Simulation summary

With r2SCAN+D3(BJ), we obtain for Ta₂Te₃ (C2/m) (uniaxially strained by -0.5% along [010]) a N(E) within ~0.2 eV of EF of 0.355 states/eV per atom, an energy relative to the unstrained structure of 0.355 meV/atom and a uniaxial stress (tension positive) of -0.623 GPa.

With PBEsol, we obtain for PdCu₂Sn₄ (R3̄m) a N(E) within ~0.2 eV of EF of 0.376 states/eV per atom.

Calculations on CrB-type YGe (Cmcm) with PET-MAD-S 1.6 (machine-learned potential) yield a bulk modulus of 71 GPa.

Calculations on Ca₄BiTe₂Br (P2) with vdW-DF-cx (remark: doubtful: it includes the strain energy of another functional's geometry) yield a formation energy of -1.6 eV per atom.

Calculations on SiCl₃At (Pmn2₁) (at the lattice parameters of SiBr₃At) with DD-r2SCANH yield a computed minimum vertical band gap of 6.963 eV.

With GW (G0W0@PBE), we obtain for MoH₃F₃ (R3m) (at p = 4 GPa) a computed minimum vertical band gap of 5.099 eV.

With r2SCAN, we obtain for Ag₃CuSe₂ (R32) (under biaxial strain of -1% in the (112̄0) plane) an energy relative to the unstrained structure of 1.149 meV/atom and a ⟨σ∥⟩ (tension positive) of -0.887 GPa.

With HSE06, we obtain for Cd₅Hg₂Te₇ (R3m) a computed Eg of 0.9 eV.